Calculations on an O vacancy in the interface region of SiO2 on relaxed Si0.5Ge0.5(001) (0.0 Å from interface 1 in a-SiO2, coordinated by 2 Si) with HISS (remark: one site in one model; shallow levels aren't counted) yield a sole stable charge state within the Si0.5Ge0.5 band gap of 0.00 e.